DFT results

rev-vdW-DF2 predicts that B adsorbed on Nb(110) (1.6 B atoms/nm², most stable site) has a lowest of the three vibrational frequencies of B (host atoms fixed) of 235 1/cm, a B vib. freq. (fixed host, 2nd highest of 3 modes) of 477 1/cm and a B vibrational frequency (highest of three modes, frozen lattice) of 729 1/cm.
DFT (r2SCAN) gives P substituting for Al at the Σ5 (210)[001] symmetric tilt grain boundary in CsCl-type RuAl (one solute atom per 1.19 nm²) (remark: not checked against measurements; the host has moments that may be an artifact) a Rice-Wang strengthening energy per solute atom (positive = strengthening, negative = embrittling), solute left at its as-cleaved site of 0.45 eV, a solute-induced change in work of separation, without solute migration to a more stable surface site of 0.06 J/m2 and a surface segregation energy from a substitutional site in bulk RuAl, solute left at its as-cleaved site (negative if bound) of -0.39 eV.
HSE06-D3(BJ)//r²SCAN+rVV10 gives the reaction Sn(dmae)3* + F* → Sn vacancy + SnF(dmae)3(g) (dmae = 2-dimethylaminoethoxide) at a top Sn atom (originally bonded to 6 F) on (001) SnF4 (1.65 nm² cell) (remark: not checked against measurements; a state may be metastable; crowded by its periodic images) a desorption energy (E_des) of the etch product of 4.70 eV.
PBEsol on HSE06 geometries gives Nb on Mg's site in MgO [Fm-3m] (charge +2, spin 1/2, about D4h symmetry, nucleus: Mg with 6 O at 2.05 to 2.15 Å, 3.04 Å from the atom with the most spin, mean of 4 alike) (remark: the isotropic part lacks core polarization) an isotropic part of the ²⁵Mg hyperfine tensor of -1.73 MHz and an anisotropic ²⁵Mg hyperfine coupling constant b (A∥ = a + 2b) of -0.17 MHz.
PBEsol on r²SCAN geometries gives Li-for-Ni substitution in amorphous Ni50Zr50 (mean over sites) (remark: not checked against measurements; a learned potential made the glass; only 2 sites gave a value) an E_sub (vs. bulk Li and bulk Ni) of 1.78 eV.
TASK gives interstitial H close to the interface of HfO2 on the In-terminated (001) surface of InAs (6.2 Å into the InAs from interface 1, the upper cation-terminated (001) face of InAs against HfO2, bonded to 1 As at charge +1, bonded to 1 In at charge -1) (remark: one site in one model; a metastable level in HSE06; its depth differs with its charge; the same calculation in HSE06 missed its lab check) a Fermi level position above the InAs VBM where the stable charge state changes between 0 and -1 of 0.37 eV.
r²SCAN-D4//ωB97X-D3(BJ) gives the gas-phase dissociative ionization e⁻ + Zr(NHtBu)(OMe)3 → Zr(NHtBu)(OMe)2⁺ (rearranged) + OCH3 + 2 e⁻ (remark: not checked against measurements) a 0 K thermochemical limit for the reaction of 10.15 eV.
optB88-vdW//rev-vdW-DF2 predicts that Pt(CH2)(CH3)2Cp adsorbed on Pt(111) (remark: the same calculation in rev-vdW-DF2 missed its lab check; an adsorbate's ring lies on the surface, and has nearly left its metal; some starts fell apart, so it may be short-lived) has an energy of formation from Pt(s), CH4(g) and H2(g) of 6.93 eV.
PBEsol on r²SCAN+rVV10 geometries predicts that a shorted capacitor of polar (Pca21) Hf0.5Zr0.5O2 (001) between Mo(110) electrodes (8 cation planes thick, ordered alloy, bcc Mo strained to fit the film, abrupt single-domain model, polarization counted from cubic fluorite, with Mg in place of all the outermost cations and 1 O removed for each outermost cation at its top interface, at the bottom electrode) (remark: the same calculation in r2SCAN+rVV10 missed its lab check; includes any change in the interface's bonding) has a change in the interfacial barrier EC − EF on ferroelectric switching (P away from minus toward the electrode) of 0.29 eV.
hybrid DFT (HSE06) predicts that the N–vacancy complex (N(O)–V(Y)) in cubic Y2O3 [No. 206] (charge +1, spin 1/2, on the Y site with 6 O at a mean 2.28 Å, about C1 symmetry, nucleus: O with 4 Y at 2.27 to 2.33 Å, 3.84 Å from the atom with the most spin, mean of 2 alike) has a ¹⁷O Fermi contact term of -1.73 MHz, a ¹⁷O anisotropic hfi parameter (A∥ − a)/2 of -1.06 MHz, a ¹⁷O quadrupolar coupling constant CQ of -0.81 MHz, a η_EFG of 0.78, a N↑ − N↓ in the atom's Voronoi cell of 0.006 electrons and a p-orbital spin population in the atom's PAW sphere of 0.004 electrons.
PBEsol ΔSCF on HSE06 geometries predicts that a Si atom (bonded to 3 O at 1.62 to 1.68 Å and 1 Si at 2.60 Å; 1.4 Å from the defect's centre; 3.2 Å into the amorphous SiO2 from the interface) at an O vacancy (charge 0; 3.4 Å into the amorphous SiO2 from the interface) in a stack of m-HfO2(001) on a-SiO2 (remark: atoms' shifts narrowly missed their lab check; one small model of the interface; the frozen core made Si's shifts 12% too large in test molecules) has a Si 2p core-level shift relative to the same atom in the defect-free structure of -0.61 eV, a Si 2p chemical shift due to initial-state effects, relative to the same atom in the defect-free system of -0.05 eV and a final-state (screening) contribution to the Si 2p binding energy shift relative to the same atom in the defect-free structure of -0.56 eV.
r²SCAN on HSE06 geometries gives Os on the Ga site in zincblende GaP (charge 0, spin 1/2, about C3v symmetry, nucleus: Ga with 4 P at 2.36 Å, 7.78 Å from the atom with the most spin, mean of 3 alike) (remark: the isotropic part lacks core polarization; in a test radical the isotropic part was over 25% off the all-electron value) an A_iso(⁶⁹Ga) of 23.5 MHz and a dipolar hyperfine coupling T(⁶⁹Ga) (A∥ = A_iso + 2T) of 1.10 MHz.
r²SCAN+rVV10 on rev-vdW-DF2 geometries gives an ordered monolayer of the sulfonic acid C8H18O3S (R-SO3H → RSO3* + ½ H2, R = octyl) on unmodified gold (111) (3.43 molecules per nm², 1 per cell) (remark: this kind of calculation missed its lab check; such changes were mostly too negative; without the herringbone reconstruction) a work function shift ΔΦ on coating of 0.82 eV.
HSE06 ΔSCF on r²SCAN geometries gives a metal with a share of the trapped electrons at interstitial H (charge -1; with two electrons trapped on metals) in amorphous In-Ga-Zn oxide (In:Ga:Zn = 4:1:1) (remark: not checked against measurements; a learned potential made the glass; without the cell's charged background, about 0.2 eV higher per unit of positive charge; most sites may ionize in a larger cell; some sites include a lasting rearrangement of the glass; most sites are probably less stable than at charge +1) an average Zn 2p chemical shift at 4 zinc sites from the mean zinc binding energy in the defect-free film of -0.31 eV, a min. ΔBE(Zn 2p) (4 Zn sites, vs. mean Zn BE of the defect-free film) of -0.51 eV and a shift in Zn 2p core-electron binding energy (ΔCEBE) from the Zn average of the film without defects, maximum of 4 zinc sites of -0.11 eV.
r²SCAN+rVV10//rev-vdW-DF2 gives H loss from adsorbed HCHO to give HCO* and H* on Mo(110) after preadsorption of 2.3 C5H5 per nm² (1.75 nm² cell) (remark: the same calculation in rev-vdW-DF2 missed its lab check on clean surfaces' barriers; any barrier to entering the layer is left out) an Ea,app (from the gas-phase reactant) of -2.24 eV.
RPBE on rescaled rev-vdW-DF2 geometries gives Zr in place of one N atom in the top plane of the TiN(100) surface (Zr relaxes off the site) (remark: the same calculation in rev-vdW-DF2 missed its lab check on pure metals; metastable, as the impurity lies lower away from the site) a substitutional energy of Zr in place of N (Zr from bulk Zr, N to NH3 gas − 3/2 H2) of 4.38 eV and a segregation energy relative to the equivalent site 4.3 Å below the surface (negative if this site is favored) of -5.80 eV.
ωB97X-D3(BJ) gives the reactant complex of the gas-phase ligand exchange Co(tmeda)Cl2 + AlH(CH3)2 → CoH(tmeda)Cl + Al(CH3)2Cl (quartet; tmeda: tetramethylethylenediamine) an aluminum–chlorine distance for the bond that the reaction forms of 2.37 angstrom and an Al-Cl MBO (bond formed on reaction) of 0.52.
PBEsol ΔSCF on r²SCAN+rVV10 geometries predicts that an N atom (in NH2; bonded to 2 H, and to In of the surface) of the adsorbed product of the step NH3 → NH2* + H* (NH3 dissociates at a bond to H) on bare, unpassivated (110) InAs (coverage 0.64 per nm²) (remark: not checked against measurements; the product may have lower forms) has a nitrogen 1s core-electron binding energy shift (ΔCEBE) from N bonded to 3 H in gaseous NH3 of -3.99 eV.
r²SCAN on HSE06 geometries gives Pt on C's site in C [Fd-3m] (charge -1, spin 3/2, about Td symmetry, nucleus: C with 4 C at 1.52 to 1.55 Å, 3.94 Å from the atom with the most spin, mean of 12 alike) (remark: in a test radical the isotropic part was over 25% off the all-electron value) an isotropic ¹³C hyperfine coupling constant of 15.3 MHz and an axial component b of the carbon-13 hyperfine tensor (A∥ = a + 2b) of 1.23 MHz.
DFT (r2SCAN) gives diffusion of the pair of substitutional Mn and a vacancy on Ti sites in bulk C54 TiSi2 (remark: not checked against measurements) a barrier to migration of 4.03 eV.
r²SCAN+rVV10 gives clean adatom/rest-atom reconstructed Si(111)-(2×2) after uptake of 7.8 HF/nm² (1.53 nm² cell) (remark: a rebuilt layer, which a real surface needn't reach) a Q_Bader (mean) of added F bound to 1 Si of -0.86 e and a ⟨d(F–Si)⟩ for added F bonded to 1 Si of 1.584 angstrom.
DFT (r2SCAN) predicts that a freestanding 1.91 nm thick membrane with (110) surface orientation, made of cubic ScAl [No. 221] (8 atomic layers) (remark: this method missed its lab check on elements' work functions) has a work function of 3.61 eV.
r²SCAN ΔSCF gives an In atom (with a share of the trapped electrons; neighbours O at 2.17, 2.20, 2.26 and 2.29 Å; nearest metal Zn at 2.76 Å; 2.33 Å from the defect) at an O vacancy holding one H (charge -1; as H on metal; the missing O was bonded to 2 In and 2 Zn; nearest metals Zn at 1.9 Å, In at 2.1 Å, In at 2.3 Å, Zn at 2.7 Å and Zn at 3.2 Å) in amorphous oxide of In and Zn in the atomic ratio 1:2 (remark: not checked against measurements; a learned potential made the glass; it may ionize in a larger cell; metals trap two of the electrons, and in HSE06 such forms are almost never as stable as charge +1; without the cell's charged background, about 0.2 eV higher per unit of positive charge) a core-electron binding energy shift ΔCEBE of In 3d from the In mean in the defect-free film of -0.58 eV.
r²SCAN on r²SCAN+rVV10 geometries predicts that a surface O atom (bonded to H and Si, and to Sn of the adsorbate; 3.3 Å below the adsorbate-free surface's top heavy atom) beside intact adsorbed SnCl4 on trimethylsilylated α-cristobalite SiO2(101) (2.4 OSiMe3/nm², 2.4 OH/nm²) (coverage 0.61 per nm²) (remark: one of several forms of this termination) has a ground-state Bader charge of O of -1.47 e and a final-state Bader charge of O, including the core-hole charge of -1.05 e.
optB88-vdW//rev-vdW-DF2 predicts that the elementary step SiH2I* + * → SiH2* + I* on Mo5Si3(110) with Si termination (remark: not checked against measurements) has a reaction energy with each species adsorbed separately of -0.46 eV.
hybrid DFT (HSE06) predicts that a Si dangling bond backed by two O and one Si near the SiO2/Si(001) interface (model 2) (0.9 Å into the amorphous SiO2 from interface 1, total charge +1, reaction: Si-H → bare Si + H on a nearby anion) (remark: one path at one site in one model; this method missed its lab check) has an energy of the transition state relative to the neutral passivated site alone and a hole at the valence-band edge of Si of 2.48 eV and an energy of the final state relative to the neutral passivated site alone and a hole at the valence-band edge of Si of 2.30 eV.
PBEsol at r²SCAN's lattice predicts that the Ca–Si complex (Ca(Ga)–Si(Ga)) in α-GaN (charge 0, C1 symmetry, local vibrational mode: the 3rd highest of 9, mainly a stretch of N-Si) (remark: may lie within the host's longitudinal optical band) has a harmonic wavenumber of 745 1/cm.
r²SCAN on r²SCAN+rVV10 geometries predicts that a surface O atom (bonded to 5 La; 3.4 Å below the adsorbate-free surface's top heavy atom) beside the adsorbed product of the step O-H* + O-AlMe2* → (O)2AlMe* + CH4 (earlier: AlMe3 monomer binds at O-H and loses Me as CH4) on hydroxyl-covered hexagonal La2O3(0001) bearing 10.0 OH groups per square nanometer (coverage 0.83 per nm²) (remark: one of several forms of this termination; the surface is metastable, as it has a lower form; the product may have lower forms; a little less sure, as it converged slowly) has a final-state Bader charge of O, including the core-hole charge of -0.85 e.
r²SCAN+rVV10 predicts that near-interface O vacancy in HfO2/Si(001) (2.7 Å into the amorphous HfO2 from interface 1, the upper (001) face of Si against HfO2, total charge 0, reaction: the O vacancy + H2 → 2 H on its cations) (remark: one path at one site in one model; the start was held apart, and is no minimum; the H2 is bound to the site; a doubtful saddle; no saddle lies above both ends; not checked against measurements) has a forward reaction barrier of 0.00 eV.
r²SCAN+rVV10 predicts that initially bare monoclinic ZrO2(-111), after replacing 6.8 O per nm² by 2 Br each (1.33 nm² cell) (remark: a rebuilt layer, which a real surface needn't reach) has an avg. Bader partial charge prior to modification, surface Zr binding 2 added Br of 2.65 e, a post-modification mean Bader charge of surface Zr bound to 2 added Br of 2.55 e, a mean d(Zr–O) of intact back bonds, pre-modification, surface Zr receiving 2 added Br of 2.179 angstrom and a mean d(Zr–O) of intact back bonds, post-modification, surface Zr with 2 added Br of 2.126 angstrom.
harmonic transition-state theory on optB88-vdW//rev-vdW-DF2 predicts that the reaction TaH2Cp2* → TaHCp2* + H* on N-terminated ε-TaN(10-11) (remark: the same calculation in rev-vdW-DF2 missed its lab check on barriers; an adsorbate's ring lies on the surface, and has nearly left its metal) has a log10 k_fwd (s⁻¹) at 200 °C of 11.3, a log10 k_fwd (s⁻¹) at 300 °C of 11.7, a log10 k_fwd (s⁻¹) at 400 °C of 11.9 and a log10 of the reverse reaction rate per site in s⁻¹ at unit coverages and 300 °C of 5.6.
r²SCAN+rVV10 on r²SCAN geometries gives one impact of a neutral 50 eV Ar atom on fluorinated m-HfO2(-111) (18.3 F/nm²) (incident along the normal, aimed at a point 0.1 Å from the middle of the widest gap between the top atoms, on a line that passes 1.73 Å from F 1.0 Å above the top and 1.85 Å from F 0.3 Å above the top, slab at 0 K) (remark: not checked against measurements; one trajectory, not a mean) a lasting change in total energy on going from the undisturbed target and free incident particle to the relaxed target plus any departed particles at rest of 2.32 eV.